Simulation summary

Al3Nb [I4/mmm] (0.2 at.% excess Nb, D022 structure) was studied in RPBE + dilute-defect thermodynamics (remark: the same calculation in r2SCAN missed its lab check on diffusion in compounds; a lower path may exist), where its effective E_a of diffusion by the Nb vacancy mechanism at 300 °C, basal plane, sum of formation and migration energies equals 7.01 eV and its Q_2V,eff (⟂ c, 300 °C), E_f,2V + E_m,2V equals 6.43 eV.